Computed values

HSE12s run on Sc2RuZn2 (I4/mmm, tetragonal), (101) surface, 9.4 Å thick film (remark: doubtful: it includes the strain energy of another functional's geometry) finished: surface energy per unit area = 1.8 J m-2
PBEsol run on Ni2SiO4 (Fd-3m), C substituting for Si, 1 in 4 finished: energy of substitution = 6.1 eV
PBEsol run on LaRu (P6_3/mmc, hexagonal) finished: heat of formation = -0.1 eV per atom
LDA run on Hf2FeIr2CoGa2 (P-4m2, tetragonal), neutral Fe-on-Co antisite defect, 32-atom supercell, referenced to the pure elements (remark: doubtful: it includes the strain energy of another functional's geometry) finished: energy of formation = 0.2 eV
r2SCAN run on Ni2CuAl2 (P3m1, trigonal) finished: density of states within about 0.2 eV of the Fermi energy = 0.499 states/eV per atom
r2SCAN run on PdNiGe (P-62m, hexagonal), (10-10) surface, 5.4 Å thick film finished: mean nearest-neighbour (NN) spacing = 2.375 Å, extent of the slab's atomic coordinates along the surface normal = 3.925 Å, minimum nearest-neighbour distance = 2.310 Å
r2SCAN run on Ag2O3 (Fdd2), Cr substituting for Ag, 1 in 12 finished: lattice parameter a = 10.54 Å, unit cell dimension c = 3.625 Å, atomic volume change ΔΩ/Ω_0 = -0.669 %
r2SCAN run on Mg2Cu2HfSiO8 (C2/m, monoclinic) finished: net magnetization = 0.1 Bohr magnetons per atom